DFT results

hexagonal Ti₃Sn, under uniaxial strain of +1.5% in the [0001] direction by DFT-r2SCAN => average volume per atom 18.0 Å³/atom
V₄Mo₃ (space group R3̄m) by AM05 => electronic density of states near the Fermi level (within about 0.2 eV) 0.911 states/eV per atom
AuAlS₂ (space group P4₂/m) by WC (remark: doubtful: it relaxed to a cell whose proportions differ from the given one's by over 8%; without LO-TO splitting) => ω_max(Γ) 500 1/cm
Ga₂Al₂B₃As₇ (space group R3m) by DFT-PBEsol (remark: doubtful: the gap is so narrow that the bands may be crossed or inverted) => theoretical Eg^dir 0.070 eV